DFT results

1. PdPtBr<sub>6</sub> (R-3), using the NiPtBr<sub>6</sub> cell parameters: DFT-r2SCAN mean nearest-neighbour (NN) spacing 2.523 angstrom, mean Pd-site bond distance (CN = 6) 2.582 angstrom
2. Ti<sub>4</sub>C<sub>5</sub> (I4/m), using the Ti<sub>4</sub>N<sub>5</sub> cell parameters: DFT-r2SCAN mean nearest-neighbour (NN) spacing 2.053 angstrom, mean distance between the C site and its first-shell neighbors 2.083 angstrom
3. Pb<sub>3</sub>SnSeTe<sub>3</sub> (P4/mmm), (001) plane strained biaxially by +3%, remaining dimensions unchanged: DFT-r2SCAN mean nearest-neighbour (NN) spacing 3.176 angstrom, shortest Te–neighbor distance in the first coordination shell 3.186 angstrom, distance from tellurium to the furthest atom in its first coordination sphere 3.306 angstrom
4. Ba3FeBi2O9 (P-3m1), +6.75% shear strain between [11-20] and [1-100]: DFT-r2SCAN mean nearest-neighbour (NN) spacing 2.226 angstrom, shortest Fe–neighbor distance in the first coordination shell 1.945 angstrom, distance from iron to the furthest atom in its first coordination sphere 2.096 angstrom
5. h-TiAl<sub>2</sub>, +6.75% shear deformation between [100] and [001]: DFT-r2SCAN mean nearest-neighbour (NN) spacing 2.705 angstrom, shortest Ti–neighbor distance in the first coordination shell 2.707 angstrom, distance from titanium to the furthest atom in its first coordination sphere 2.989 angstrom
6. Cs<sub>3</sub>RbNa<sub>2</sub>As<sub>2</sub> (P3m1), using the Cs<sub>3</sub>RbNa<sub>2</sub>P<sub>2</sub> cell parameters: DFT-r2SCAN mean nearest-neighbour (NN) spacing 3.337 angstrom, mean As-site bond distance (CN = 3) 3.046 angstrom
7. InCuSb<sub>2</sub> (P2/m), using the InAuSb<sub>2</sub> cell parameters: DFT-PBEsol mean nearest-neighbour (NN) spacing 2.711 angstrom, mean Cu-site bond distance (CN = 6) 2.734 angstrom
8. Ag<sub>2</sub>SnGeBr<sub>6</sub> (R3), uniaxially strained by -4.5% along [0001], zero transverse strain: DFT-HSE06 mean nearest-neighbour (NN) spacing 2.675 angstrom, shortest Br–neighbor distance in the first coordination shell 2.566 angstrom, distance from bromine to the furthest atom in its first coordination sphere 3.344 angstrom
9. Al<sub>2</sub>S<sub>3</sub> (Imm2), using the Al<sub>2</sub>Se<sub>3</sub> cell parameters: DFT-r2SCAN mean nearest-neighbour (NN) spacing 2.247 angstrom, mean distance between the S site and its first-shell neighbors 2.300 angstrom
10. NiSi (P2<sub>1</sub>3), using the NiGe cell parameters: DFT-r2SCAN mean nearest-neighbour (NN) spacing 2.376 angstrom, mean Si-site bond distance (CN = 13) 2.684 angstrom
11. Cu<sub>5</sub>As (Cmmm), using the Fe<sub>5</sub>As cell parameters: DFT-PBEsol mean nearest-neighbour (NN) spacing 2.407 angstrom, mean distance between the Cu site and its first-shell neighbors 2.579 angstrom
12. Co<sub>4</sub>Pt (Immm), using the Co<sub>4</sub>Ni cell parameters: DFT-r2SCAN mean nearest-neighbour (NN) spacing 2.332 angstrom, mean Pt-site bond distance (CN = 12) 2.529 angstrom
13. ScInW<sub>2</sub>N<sub>6</sub> (Pm), (100) plane strained biaxially by -3%, remaining dimensions unchanged: DFT-HSE06 mean nearest-neighbour (NN) spacing 1.888 angstrom, shortest In–neighbor distance in the first coordination shell 2.098 angstrom, distance from indium to the furthest atom in its first coordination sphere 2.436 angstrom
14. AlP (P4<sub>2</sub>/mnm), (100) plane strained biaxially by +1.5%, remaining dimensions unchanged: DFT-r2SCAN mean nearest-neighbour (NN) spacing 2.381 angstrom, shortest Al–neighbor distance in the first coordination shell 2.381 angstrom, distance from aluminum to the furthest atom in its first coordination sphere 2.409 angstrom
15. CaMg2Bi2 (P-3m1), +1.5% biaxial strain in the (0001) plane, other dimensions held: DFT-r2SCAN mean nearest-neighbour (NN) spacing 3.031 angstrom, shortest Bi–neighbor distance in the first coordination shell 2.950 angstrom, distance from bismuth to the furthest atom in its first coordination sphere 3.354 angstrom
16. CaMgSF2 (P4mm), on the lattice of SrMgSF2: DFT-r2SCAN mean nearest-neighbour (NN) spacing 2.231 angstrom, mean Ca-site bond distance (CN = 8) 2.759 angstrom